Computed values

r²SCAN predicts that ZrTi4Rh (C2/m) (remark: metallic, and in good metals electrons carry most of the heat) has a B/G of 2.20, a longitudinal elastic wave velocity (vl) of 5.75 km/s, a shear-wave speed cs of 3.06 km/s, a mean acoustic wave velocity of 3.42 km/s, a characteristic Debye temperature Θ of 393 K and a κ_min of 0.99 W/mK.
r²SCAN gives AlB8Ni9 (No. 63) (remark: metallic, and in good metals electrons carry most of the heat) a B/G of 2.54, a longitudinal elastic wave velocity (vl) of 7.43 km/s, a shear-wave speed cs of 3.77 km/s, a mean acoustic wave velocity of 4.23 km/s, a characteristic Debye temperature Θ of 618 K and a κ_min of 2.0 W/mK.